Within HSE06, Si self-diffusion along the Σ19 (331)[1-10] symmetric tilt grain boundary in diamond-cubic Si (Q = 0) (remark: not checked against measurements; not relaxed in its magnetic state) is found to have a change in diffusion activation energy from bulk to boundary (direction of lowest activation energy) of -1.31 eV.